First-principles data

[DD-r2SCANH] monoclinic C₈H₄N₂O₂ in P2₁/c: calculated direct band gap = 5.747 eV
[HSE] trigonal ordered Cd₀.₂₅Mg₀.₇₅S₀.₆₂₅Te₀.₃₇₅ in P3m1: calculated direct band gap = 1.381 eV, hole effective mass m_h* harmonically averaged over directions = 0.379 mₑ
[HSE] rhombohedral Rb₃SbF₆ in R3, biaxial ε_∥ = +1%, (0001) plane: calculated direct band gap = 5.741 eV, E_strained − E_unstrained = 0.540 meV/atom, mean in-plane stress (negative in compression) = 0.521 GPa
[HSE06@PBE] tetragonal CaTaNO₂ in P4/mmm: calculated direct band gap = 1.872 eV [expt.: CaTaNO2 (perovskite, Pnma): band gap = 2.4 eV]
[r²SCAN] tetragonal Ge₂Sn₃ZnO₆ in P4mm: calculated direct band gap = 1.343 eV
[HSE] trigonal Ba₂CaSb₂ in P-3m1, in the unit cell of Ba₂SrSb₂: calculated direct band gap = 0.832 eV
[r2SCAN+rVV10] orthorhombic Cu₂ZnSnS₂Se₂ in Fmm2 (remark: doubtful: the gap is so narrow that the bands may be crossed or inverted): calculated direct band gap = 0.130 eV
[rev-vdW-DF2] rhombohedral MgPb₃S₃Se in R3m: calculated direct band gap = 0.663 eV
[DD-RSH-CAM] RbLi2BiCl6 in R-3: calculated direct band gap = 6.350 eV
[WC] orthorhombic NaAuS₂ in Cmcm: calculated direct band gap = 0.666 eV
[TASK] Ca3CdZn2N2As2 in Pm: calculated direct band gap = 1.007 eV
[PBE0] monoclinic Sn₂H₂Cl₄ in P2₁/c, (001) plane strained biaxially by +2%, remaining dimensions unchanged: calculated direct band gap = 5.134 eV
[HSE] rhombohedral CuCAsS in R3m: calculated direct band gap = 2.470 eV
[PBE0] MgZnGa2Al2O8 in Imm2: calculated direct band gap = 6.170 eV, median optical transition energy = 14.14 eV
[HSE06+D3(BJ)] triclinic C₂₀H₂₀S₂ in P-1: calculated direct band gap = 3.503 eV
[HSE] cubic Rb₂LiGaF₆ in Fm-3m, in the unit cell of K₂LiGaF₆: calculated direct band gap = 9.115 eV